Calculated properties

r2SCAN meta-GGA gives the B2CoFe3 (110) surface (Fmm2) (5.3-Å-thick slab) (remark: doubtful) a work function Φ of 4.16 eV.
DFT (PBEsol) predicts that the (11-20) surface of TaNb3Mo2 (P-3m1) (4.6 Å film) has a work function Φ of 4.53 eV.
DFT (PBE) gives the MoTi (100) surface (Cmmm) (7.9-Å-thick slab) a work function Φ of 3.63 eV.
DFT (PBE) predicts that the δ′-Al3Li (111) surface (Pm-3m) (4.6-Å-thick slab) has a work function Φ of 3.81 eV.
DFT-LDA gives the (001) surface of Mg3Ru2 (P4132) (7.0 Å film) a work function Φ of 3.53 eV.
PBE+D3(BJ) predicts that an atomically thin sheet of NbS3Se3W2 (Cm) (2 monolayers) (remark: doubtful) has a work function Φ of 5.52 eV.
WC gives the ordered CuIn0.5Al1.5 (110) surface (Fmm2) (8.6-Å-thick slab) a work function Φ of 4.07 eV.
optB86b-vdW gives the rock salt cadmium(II) oxide (001) surface (4.7-Å-thick slab) a work function Φ of 5.10 eV.